Formula & Functional & Remark & Result \\
\hline
R3m NiS(10-11) on Pbcn AlTaO4(010) & r2SCAN+rVV10 with HSE06 band edges & this method failed a lab check: a barrier's change between two metals on one substrate & electron Schottky barrier 2.40 eV; hole Schottky barrier 2.59 eV \\
Lu3Si5/Ga2AsP(001) Schottky junction & r2SCAN with HSE06 band edges & this method failed a lab check: a barrier's change between two contacts on one III–V crystal; this method failed a lab check: a barrier's change between two nitrides or other such compounds on Si or Ge & electron Schottky barrier 1.07 eV; hole Schottky barrier 0.739 eV \\
Cu(111)–1L-TiS3 interface & r2SCAN+rVV10 with HSE06 band edges & the sheet didn't stay whole; this method failed a lab check: a barrier's change between two contacts, against spectra & electron Schottky barrier 0.267 eV; hole Schottky barrier 0.848 eV \\
Ba(110) on Li-ended LiAlO2(101) (γ-LiAlO2 structure) & r2SCAN+rVV10 with HSE06 band edges & - & electron Schottky barrier 0.793 eV \\
fcc Pt(110)/monoclinic SrNb2O6(010) Schottky contact, lattice match 2 & r2SCAN+rVV10 with HSE06 band edges & this method failed a lab check: a barrier's change between two metals on one substrate & electron Schottky barrier 1.31 eV; hole Schottky barrier 3.20 eV \\
Al3Sc(111) on Al2O3(100) (β-gallia structure) & r2SCAN+rVV10 with HSE06 band edges & - & electron Schottky barrier 2.69 eV \\
Cu(001) in contact with BaO(001) (rock salt type) & r2SCAN+rVV10 with HSE06 band edges & - & electron Schottky barrier 1.25 eV \\
orthorhombic ScSi(001)/rhombohedral AlF3(01-12) Schottky contact & r2SCAN+rVV10 with HSE06 band edges & this method failed a lab check: a barrier's change between two metals on one substrate & electron Schottky barrier 1.89 eV; hole Schottky barrier 8.86 eV \\
Fm-3m Rh(110) on R3c BiAlO3(11-20) & r2SCAN+rVV10 with HSE06 band edges & this method failed a lab check: a barrier's change between two metals on one substrate & electron Schottky barrier 1.86 eV; hole Schottky barrier 1.82 eV \\
monolayer α-In2Se3 (tetrahedral In down) on Ti(0001) & r2SCAN+rVV10 with HSE06 band edges & the sheet didn't stay whole; this method failed a lab check: a barrier's change between two contacts, against spectra & electron Schottky barrier 0.795 eV; hole Schottky barrier 0.742 eV \\
fcc Al(110)/CsCl-type TlCl(110) Schottky contact & r2SCAN+rVV10 with HSE06 band edges & this method failed a lab check: a barrier's change between two metals on one substrate & electron Schottky barrier 0.00885 eV; hole Schottky barrier 2.26 eV \\
hexagonal LaGa2(0001)/zircon-type YVO4(100) Schottky contact & r2SCAN+rVV10 with HSE06 band edges & this method failed a lab check: a barrier's change between two metals on one substrate & electron Schottky barrier 0.265 eV; hole Schottky barrier 4.19 eV \\
P21/m TaSe3(001) on F-43m CdSe(110) & r2SCAN+rVV10 with HSE06 band edges & this method failed a lab check: a barrier's change between two metals on one substrate & electron Schottky barrier 0.223 eV; hole Schottky barrier 1.17 eV \\
fcc Pt(111)/trigonal HfSe2(0001) Schottky contact & r2SCAN+rVV10 with HSE06 band edges & this method failed a lab check: a barrier's change between two metals on one substrate & electron Schottky barrier 0.250 eV; hole Schottky barrier 0.749 eV \\
tetragonal TiAl3(112)/c-BN(110) Schottky contact & r2SCAN+rVV10 with HSE06 band edges & this method failed a lab check: a barrier's change between two metals on one substrate & electron Schottky barrier 2.82 eV; hole Schottky barrier 2.98 eV \\
hexagonal Cr2AlC(10-10)/cubic TiNiSn(110) Schottky contact & r2SCAN+rVV10 with HSE06 band edges & this method failed a lab check: a barrier's change between two metals on one substrate & electron Schottky barrier 0.0995 eV; hole Schottky barrier 0.496 eV \\
P-6m2 MoP(10-10) on Pnma Ca3SiO(001) & r2SCAN+rVV10 with HSE06 band edges & this method failed a lab check: a barrier's change between two metals on one substrate & electron Schottky barrier 0.885 eV; hole Schottky barrier -0.332 eV \\
fcc Au(110)/tetragonal Ga2AsP(100) [zincblende (110)] Schottky contact & r2SCAN+rVV10 with HSE06 band edges & this method failed a lab check: a barrier's change between two metals on one substrate & electron Schottky barrier 1.07 eV; hole Schottky barrier 0.688 eV \\
hexagonal Ru2B3(10-10)/tetragonal ZnGeAs2(101) Schottky contact & r2SCAN+rVV10 with HSE06 band edges & this method failed a lab check: a barrier's change between two metals on one substrate & electron Schottky barrier 0.441 eV; hole Schottky barrier 0.580 eV \\
hexagonal Mg(0001)/tetragonal Ba2OTe(001) Schottky contact & r2SCAN+rVV10 with HSE06 band edges & this method failed a lab check: a barrier's change between two metals on one substrate & electron Schottky barrier 0.803 eV; hole Schottky barrier 1.61 eV \\
L12 Ni3Si(100)/monoclinic Y2SiO5(20-1) Schottky contact & r2SCAN+rVV10 with HSE06 band edges & this method failed a lab check: a barrier's change between two metals on one substrate & electron Schottky barrier 2.74 eV; hole Schottky barrier 3.82 eV \\
fcc Pb(100)/cubic RbI(100) Schottky contact & r2SCAN+rVV10 with HSE06 band edges & this method failed a lab check: a barrier's change between two metals on one substrate & electron Schottky barrier 2.05 eV; hole Schottky barrier 2.56 eV \\
tetragonal Ni2B(110)/chalcopyrite AgGaTe2(110) Schottky contact & r2SCAN+rVV10 with HSE06 band edges & this method failed a lab check: a barrier's change between two metals on one substrate & electron Schottky barrier 0.436 eV; hole Schottky barrier 0.622 eV \\
MAX-phase Ti2AlN(0001)/tetragonal SnO2(100) Schottky contact & r2SCAN+rVV10 with HSE06 band edges & this method failed a lab check: a barrier's change between two metals on one substrate & electron Schottky barrier -0.531 eV; hole Schottky barrier 3.38 eV \\